Computed values

1. triclinic mercury thallium sulfide HgTl4S2(100) surface (P-1), slab thickness = 7.8 Å: r2SCAN meta-GGA specific surface energy 0.2 J m-2
2. tetragonal intermetallic CrIr4(001) surface (I4/m), slab thickness = 9.4 Å: DFT (PBEsol) N(E) within ~0.2 eV of E_F 1.119 states/eV per atom, electron spin polarization in an energy window around E_F 10.62 %, maximum local spin moment 2.580 Bohr magnetons
3. Mg2NH (Fd-3m): optB88-vdW (remark: doubtful: it includes the strain energy of another functional's geometry) formation energy -0.8 eV/atom
4. trigonal lanthanum yttrium oxide La2YO3 (P-3m1): r2SCAN meta-GGA N(E) within ~0.4 eV of E_F 0.408 states/eV per atom
5. tetragonal Pb3SnS2Se2(110) surface (P4/mmm), slab thickness = 14.9 Å: DFT-LDA electron affinity χ 3.9 eV
6. intermetallic YbPdZn, (001)-oriented slab, thickness ≈ 8 Å: r2SCAN meta-GGA (remark: 4f levels left out) calculated band gap 0.0 eV
7. orthorhombic barium trisulfide(100) surface (Aea2), slab thickness = 6.8 Å: HSE06 hybrid DFT mean distance to the closest neighbouring atom 2.319 Å, z_max − z_min of the slab's atomic positions 5.264 Å, minimum nearest-neighbour distance 2.062 Å
8. orthorhombic yttrium scandium nitride YSc2N3(100) surface (Pmmn), slab thickness = 6.5 Å: DFT (PBEsol) electron affinity χ 2.3 eV